Computed values

Q: What does MACE-MPA-0 (machine-learned potential) give for rhombohedral CaAg4Sb2 (R-3m, no. 166)?
A: The formation energy is -0.3 eV per atom.

Task: estimate the r²SCAN result for hexagonal MoAs2 (P6_3/mmc, no. 194).
Answer: formation energy -0.2 eV per atom

Q: What does GGA-PBEsol give for rhombohedral ordered Sr0.25Ba0.75S (R-3m, no. 166)?
A: The formation energy is -2.2 eV per atom.

Task: estimate the HSE06 result for TaNbAgNi (P4mm) (remark: doubtful: it includes the strain energy of another functional's geometry).
Answer: formation energy 0.1 eV per atom

Task: estimate the PBEsol+D3(BJ) result for tetragonal Ga2PBi (I-42d, no. 122).
Answer: formation energy -0.1 eV per atom

Task: estimate the HSE06 result for Pd4Te7Se (P3m1).
Answer: formation energy -0.4 eV per atom

Task: estimate the GGA-PBEsol result for trigonal CuAu2NiIn (P3m1, no. 156).
Answer: formation energy 0.1 eV per atom

Q: What does TM give for rhombohedral Sc2InN (R-3m, no. 166)?
A: The formation energy is -1.2 eV per atom.